DFT results

Compound; Case; Theory; Remark; Result
elementary step cyclo[C(CHO)CHCHCHCH]* → cyclo[C(CO)CHCHCHCH]* + H* on the Rh(100) surface; -; harmonic transition-state theory on rev-vdW-DF2; this method missed its lab check on barriers; "log10 of the forward rate coefficient in s⁻¹ at 200 °C 6.7; log10 of the forward rate coefficient in s⁻¹ at 300 °C 7.8; log10 of the forward rate coefficient in s⁻¹ at 400 °C 8.6; 300 °C reverse rate constant per site at unit coverages, log10(k/s⁻¹) 6.6"
the reaction CH3OH* + Cl* → CH3O* + HCl* on Mo(321) precovered with 7.2 Cl per nm²; 1.11 nm² cell; harmonic transition-state theory on RPBE//rev-vdW-DF2; the barrier may be too high, as the path starts above the reactants' lowest state; "log10 of the forward rate constant in s⁻¹ at 200 °C, per site at unit coverages 0.6; log10 of the forward rate constant in s⁻¹ at 300 °C, per site at unit coverages 2.7; log10 of the forward rate constant in s⁻¹ at 400 °C, per site at unit coverages 4.1; 300 °C reverse rate constant per site at unit coverages, log10(k/s⁻¹) 5.4"